Simulation summary

r2SCAN run on tetragonal RbCsBr₂F₂(100) (I4mm), 8.3 Å film finished: E_vac − E_CBM = 2.96 eV